Calculations on a regular Ge-Ge bond with added F near the interface of nitrided GeO₂ on Ge(001) (1.1 Å into the Ge from interface 2) with r2SCAN (remark: one site in one model; not checked against measurements) yield an E_bind (EF at Ge VBM, relative to interstitial F at 7.0 Å depth in Ge, positive = bound) of 0.83 eV and an E_bind w.r.t. interstitial F lying 7.0 Å into the Ge (mid-gap Fermi energy in Ge, positive for exothermic binding) of 0.56 eV.

With r2SCAN+rVV10//rev-vdW-DF2, we obtain for the elementary step O₃* → O₂* + O* on the Ru(101̄5) surface precovered by 2.4 Me-amd nm⁻² (1.69 nm² cell, Me-amd: N,N'-dimethylacetamidinate) (remark: the same calculation in rev-vdW-DF2 missed its lab check on clean surfaces' barriers; no saddle, as the path falls straight to the products; a reactant or product has no intact minimum) a highest energy on the proposed pathway, relative to the vapor-phase reactant of -4.16 eV.

With rev-vdW-DF2, we obtain for decomposition of surface-bound Pt(cyclo-CH₂CH₂CHCHCH₂CHCHCH) to adsorbed Pt and adsorbed cyclo-CH₂CH₂CHCHCH₂CHCHCH on platinum (111) (remark: this method missed its lab check; the saddle has no imaginary mode on a rigid slab; the barrier may be too low, as DFT didn't follow the whole path; the barrier may be far too high, as the path may not begin at the reactant's lowest pose; DFT didn't follow the whole path) a transition-state energy relative to the adsorbed reactant of 1.34 eV.

With r2SCAN, we obtain for orthorhombic Rh₂Si (space group Pnma, No. 62) (Co2Si-type structure, axes b < a < c, in tension along [010], other stresses relaxed) (remark: past the first instability in r2SCAN) a volume strain εV in tension at ε = 12.5% of 4.1 %, a volume strain εV in tension at ε = 15% of 5.1 %, a volume strain εV in tension at ε = 17.5% of 6.0 %, a volume strain εV in tension at ε = 18.2% of 6.1 %, a volume strain εV in tension at ε = 18.8% of 6.3 % and a volume strain εV in tension at ε = 19.4% of 6.4 %.

With DD-PBE0 on HSE06 geometries, we obtain for a defect pair of a silicon dopant on a hafnium site and a tin dopant on a hafnium site (Si_Hf–Sn_Hf) in monoclinic hafnia (space group P2₁/c, No. 14) (charge +1, spin 1/2, about C1 symmetry, nucleus: Hf with 7 O at 2.02 to 2.28 Å, 2.15 Å from the atom with the most spin) (remark: the isotropic part lacks core polarization) a ¹⁷⁷Hf Fermi contact hyperfine interaction of -11.8 MHz and an axial part (A∥ − A_iso)/2 of the ¹⁷⁷Hf hyperfine tensor of 1.09 MHz.

With LAK on r2SCAN geometries, we obtain for an O atom (bonded to 3 In and 1 Ga; 3.58 Å from the defect) at interstitial H (charge +1; as a hydroxyl; nearest metals In at 2.6 Å, Zn at 2.7 Å, In at 2.8 Å, In at 2.8 Å and Ga at 2.9 Å) in amorphous In-Ga-Zn oxide (In:Ga:Zn = 5:1:6) (remark: such values missed their lab check; a learned potential made the glass) a C_Q(¹⁷O) of 3.26 MHz.

With r2SCAN+rVV10, we obtain for the removal of one surface atom as H2O(g) on reconstructed (101) surface of α-cristobalite SiO₂ with NH₂, with 3.7 HF per nm² adsorbed (1.63 nm² cell) (remark: not checked against measurements; an upper bound; the surface is metastable, as it has a lower form) a removal energy at the easiest site found, with any ligands taken from the surface of 1.58 eV.

Calculations on interstitial H in amorphous In-W-Zn oxide (In:W:Zn = 3:1:2) (155-atom sample no. 1, Fermi level at the conduction band minimum, against ½H2) with HSE06 (relaxed in HSE06) (remark: a learned potential made the glass; not checked against measurements; includes a lasting rearrangement of the glass) yield an E_form at the most stable site (OH beside 2 trapped e⁻, q = -1) of -0.49 eV.

With PBEsol on HSE06 geometries, we obtain for a defect pair of a hafnium dopant on a zirconium site and a niobium dopant on a zirconium site (Hf_Zr–Nb_Zr) in monoclinic zirconium dioxide (space group P2₁/c, No. 14) (charge -1, spin 1, about C1 symmetry, nucleus: Nb with 7 O at 2.11 to 2.28 Å, part of the defect and with the most spin) (remark: not checked against measurements; the sign means little, as η is near 1) a ⁹³Nb quadrupolar coupling constant (CQ) of 38.3 MHz.

Calculations on the oxidation of the Si–H bond in the silicon cluster model SiH(SiH₃)₂–H by HO₂⁻ in aqueous solution (no further explicit waters, etchant at 1 mol/L, multistep oxidation) with r2SCAN-D4/SMD//B3LYP-D4 (remark: this method missed its lab check; in ωB97M-V/SMD it lies below a neighboring minimum, so is no barrier from that side; with so few waters the separated reactants lie too high, so the etchant seems too reactive) yield a Gibbs free energy change at 25 °C from the separated reactants to transition state 1 (Si-O bond-forming step) of 17.7 kJ mol⁻¹.

With HSE06+D3(BJ)//r2SCAN+rVV10, we obtain for Re_6 cluster on 1L-WS₂ (lowest form found, unreacted with the surface) (remark: the same calculation in r2SCAN+rVV10 missed its lab check) an Eb/n relative to isolated gas-phase atoms (positive = bound) of 4.23 eV.

With harmonic transition-state theory on RPBE//rev-vdW-DF2, we obtain for the reaction MoCpCl2* → MoCpCl* + Cl* on Mo(110) (remark: an adsorbate's ring lies on the surface, and has nearly left its metal; the saddle has no imaginary mode on a rigid slab; the saddle is mainly another motion than the bond's breaking) a common logarithm of the rate constant of the back reaction in s⁻¹ per site, at 300 °C and unit coverages of 5.9.